crystal	case	theory	remark	log10 of the uptake rate ratio, TiN(100) versus Al2O3, 150 °C
bare TiN(100) vs. amorphous Al2O3 (7.2 OH nm⁻²)	initial uptake of dicarbonyl(methylcyclopentadienyl)(nitrosyl)molybdenum after the inhibitor bis(dimethylamino)dimethylsilane (100 Pa; a full layer wherever it stays), partial pressure of the precursor: 10 Pa	transition-state theory on optB88-vdW//r2SCAN+rVV10 (no better than guessing on published processes)	r2SCAN+rVV10 missed its lab check on sticking probabilities; first steps on ideal surfaces, not a film's selectivity; one patch of a glass that a learned potential made; the slab has a lower form; this approach missed its lab check on selectivity; uptake on TiN(100) is rough	16.9